Computed values

CaMg2I6 in #12 / r²SCAN+rVV10 / calculated Eg (direct) 4.06 eV / calculated band gap with SOC 3.69 eV
Li2TlBiBr6 in R-3 / HSE06 / calculated Eg (direct) 3.50 eV / calculated band gap with SOC 2.44 eV / calculated spin-orbit-corrected direct band-gap energy 2.44 eV
Na2GeAs2 in Ibam / r²SCAN+rVV10 / calculated Eg (direct) 0.83 eV
TlAgTe3 in C2/c / r²SCAN+rVV10 / calculated Eg (direct) 0.97 eV / calculated band gap with SOC 0.54 eV
SrMoF5 in #15 / HSE06 / calculated Eg (direct) 3.88 eV
petedunnite (CaZnSi2O6) in #15 / HSE06 / calculated Eg (direct) 6.35 eV / calculated band gap with SOC 6.18 eV
half-Heusler HfCoBi in #216 / HSE06 / calculated Eg (direct) 1.94 eV / calculated band gap with SOC 1.19 eV / calculated spin-orbit-corrected direct band-gap energy 1.94 eV
PbNiMo2O8 in #164 / HSE06 / calculated Eg (direct) 4.52 eV / calculated band gap with SOC 4.07 eV